First-principles data

- Ta4N3 in I4/mmm, vanadium in an interstitial position, vacancy-ordered rock-salt structure: PBEsol on r²SCAN geometries (remark: not checked against measurements) solution energy (against bulk V) 6.04 eV
- oxygen vacancy near the HfO2/Ge(001) interface, 2.3 Å into the amorphous HfO2 from interface 2, the lower (001) face of Ge against HfO2, at a site bonded to 3 Hf: DFT-HSE06 (remark: one site in one model; shallow levels aren't counted; a lower structure may be missing) stable charge across the gap of Ge 2 e
- amorphous oxide with a metal composition of In:Ga:Zn = 1:1:2, Zn atom (bonded to 3 O and 1 H; to 4 O without the defect; 1.89 Å from the defect) at an O vacancy holding one H (charge +1; as H on metal; the missing O was bonded to 1 In, 1 Ga and 2 Zn; nearest metals Ga at 1.8 Å, Zn at 2.2 Å, In at 2.5 Å, Zn at 2.9 Å and Ga at 3.2 Å): DFT-r2SCAN (remark: such values missed their lab check; a learned potential made the glass) quadrupole coupling C_Q of ⁶⁷Zn 31.5 MHz, field-gradient asymmetry η 0.66
- hydroxyl-terminated α-Al2O3(0001) (bridging OH, 15.3 nm⁻²), ordered monolayer of the aminosilane C10H16F9NSi (O-H* + R-SiMe2(NMe2) → O-SiMe2R* + HNMe2, R = 1H,1H,2H,2H-perfluorohexyl), 3.41 molecules per nm², 2 per cell: rev-vdW-DF2 (remark: not checked against measurements) reaction energy per molecule (from the uncoated surface and the gas, negative if favourable) 0.58 eV, reaction energy per area (from the uncoated surface and the gas, negative if favourable) 2.0 eV/nm²
- a-InGaZnO4 with 6.9 surface OH sites per nm², band of the Ga-O stretch of OH bonded to two Ga (mixed with the In-O stretch of OH bonded to Ga and In; the lower in wavenumber of 2 such; one mode per cell) at the reacting site after the step O-GaMe2* + H2O → O-GaMe(OH)* + CH4 (earlier: GaMe3 binds at O-H and loses Me as CH4), 1.2 nm² cell: rev-vdW-DF2 (remark: one small patch, and a learned potential made the glass; the product may have lower forms) mean length of the stretching bonds 2.017 Å
- rutile TiO2 with 1 Sr_Ti and 1 V_O per 12-f.u. cell, lowest arrangement found, stress-free, space group P1, the ideal rutile cell's axes a ≤ b: DFT-PBEsol (remark: the same calculation in PBEsol on the r2SCAN+rVV10 structure missed its lab check; the rutile cell is probably only metastable; the rutile cell is partly reconstructed; the rutile cell can't hold a distortion that may lower it) optical permittivity along a 6.14, optical permittivity along b 6.26, optical permittivity along c 6.60
- OH-functionalized amorphous SiO2 (4.1 groups/nm²), reaction O-H* + O-Ta(OEt)4* → (O)2Ta(OEt)3* + EtOH (later ligand exchange; following O-H* + Ta(OEt)5 → O-Ta(OEt)4* + EtOH; the grafted Ta is bonded to one O and one OH of the surface), 1.45 nm² cell: r²SCAN+rVV10 (remark: one patch of a glass that a learned potential made) H-O distance at the transition state (a bond that the reaction forms) 1.28 Å, O-H distance at the transition state (a bond that the reaction breaks) 1.15 Å, Ta-O distance at the transition state (a bond that the reaction breaks) 2.17 Å, lower bound on the transition state's imaginary frequency 604 cm-1
- O-site C with added H close to the a-HfO2/a-InGaZnO4 interface, 3.7 Å into the amorphous InGaZnO4 from interface 2: HISS (remark: one site in one model; includes a wider rearrangement of the stack; an unsure charge correction; the passivant doesn't stay bonded at the defect; its depth differs with its charge; not checked against measurements) passivation reaction energy (negative if exothermic) exchanging atoms with H2 molecules (Fermi level at mid-gap of amorphous InGaZnO4) -1.53 eV
- amorphous In-Zn oxide (In:Zn = 1:3), O atom (bonded to 2 In and 2 Zn; 3.90 Å from the defect) at an O vacancy (charge 0; the missing O was bonded to 3 In and 1 Zn; nearest metals In at 1.8 Å, In at 2.0 Å, Zn at 2.5 Å, In at 2.7 Å and In at 3.5 Å): DFT-r2SCAN (remark: such values missed their lab check; a learned potential made the glass; it may ionize in a larger cell; the sign means little, as η is near 1) quadrupole coupling C_Q of ¹⁷O -2.72 MHz, field-gradient asymmetry η 0.96
- NH2 adsorbed on a free monolayer of MoSe2, coverage 0.66 per nm², intact: HSE06-D3//r²SCAN+rVV10 (remark: not checked against measurements) adsorption energy (negative if bound) -0.23 eV
- ScAl3 in Pm-3m, L12 structure, under a constant hydrostatic pressure of 8 GPa, in tension along [100], other stresses relaxed, stress and strain counted from the hydrostatic state: DFT-r2SCAN (remark: past the first instability in r2SCAN) true tensile stress (at 17.5% tensile strain) 22.5 GPa, true tensile stress (at 20% tensile strain) 23.9 GPa, true tensile stress (at 22.5% tensile strain) 25.1 GPa, true tensile stress (at 25% tensile strain) 26.0 GPa, true tensile stress (at 27.5% tensile strain) 26.6 GPa, true tensile stress (at 30% tensile strain) 26.9 GPa
- interstitial H in the HfO2/Si(001) interface region, 0.2 Å into the Si from interface 1, the upper (001) face of Si against HfO2, bonded to 1 O at charge +1, bonded to 2 Hf at charge -1: TASK (remark: one site in one model; its rebonding leaves an atom further out short of a bond; its depth differs with its charge; the same calculation in HSE06 missed its lab check) effective correlation energy U (charge 0) -2.49 eV
- clean AlN(0001) slab with Al adatoms in 2×2 periodicity, reaction AsH3(g) → AsH2* + H* (dissociative adsorption; AsH2 goes to the Al rest atom and H to the Al adatom) at an adatom and the nearest rest atom (bare Al and bare Al), 1.00 nm² cell: HSE06-D3(BJ)//r²SCAN+rVV10 (remark: r2SCAN+rVV10 missed its lab check on barriers; one fragment hasn't reached its own site) activation barrier (from the adsorbed state) 0.57 eV, transition-state energy (relative to the separated reactants) -0.89 eV
- bilayer of a-SiO2 on top of a-InGaZnO4, added O atom (bonded to 1 O at 1.45 Å, 1 Ga at 1.87 Å and 1 Zn at 2.00 Å; 1.7 Å into the amorphous InGaZnO4 from the interface) at interstitial O (charge 0; 1.7 Å into the amorphous InGaZnO4 from the interface) in a stack: PBEsol ΔSCF on HSE06 geometries (remark: atoms' shifts narrowly missed their lab check; one small model of the interface; a final state kept from drawing electrons into an empty level) core-level O 1s binding-energy shift (relative to the mean line inside the amorphous InGaZnO4 without the defect) 2.04 eV, initial-state part of the O 1s shift (relative to the mean line inside the amorphous InGaZnO4 without the defect) 1.46 eV, final-state (screening) part of the O 1s shift (relative to the mean line inside the amorphous InGaZnO4 without the defect) 0.58 eV
- amorphous oxide with a metal composition of In:Ga:Zn = 3:1:2, In atom (with a share of the trapped electrons; neighbours O at 2.12, 2.13, 2.14 and 2.29 Å; nearest metal Ga at 2.64 Å; 1.69 Å from the defect) at an O vacancy (charge 0; the missing O was bonded to 2 In, 1 Ga and 1 Zn; nearest metals In at 1.7 Å, Ga at 1.8 Å, In at 2.7 Å, Zn at 2.7 Å and Ga at 3.6 Å): HSE06 ΔSCF on r²SCAN geometries (remark: not checked against measurements; a learned potential made the glass) core-level In 3d binding-energy shift (relative to its element's mean in the defect-free film) -0.67 eV
- rutile SnO2, (V_Sn + Nb_Sn) complex, charge -2, spin 1/2, about C1 symmetry, nucleus: Nb with 6 O at 1.80 to 2.17 Å, part of the defect, 5.02 Å from the atom with the most spin: DFT-HSE06 (remark: transition-metal guests' couplings missed their lab check) isotropic ⁹³Nb hyperfine coupling a -0.09 MHz, axial ⁹³Nb hyperfine coupling b (A∥ = a + 2b) 0.15 MHz